DFT results

DD-PBE0 on HSE06 geometries predicts that the Feᵢ–B(Si) pair in Si (charge 0, spin 3/2, about C3v symmetry, nucleus: Si with 4 Si at 2.35 to 2.36 Å, 4.62 Å from the atom with the most spin, mean of 3 alike) (remark: the isotropic part lacks core polarization) has an isotropic hyperfine interaction with the ²⁹Si nucleus of -4.00 MHz and an anisotropic HF interaction constant b for ²⁹Si (defined by A∥ = a + 2b) of -0.58 MHz.